{"compound": "Dy2O3 (dysprosium oxide)", "space_group": "Ia-3, cubic", "system": "Ca on the Dy site, on the 8a site with 6 O neighbours at a mean 2.28 Å", "method": "DD-RSH-CAM", "Ca displacement from the ideal lattice site, charge state +1 [angstrom]": 0.11}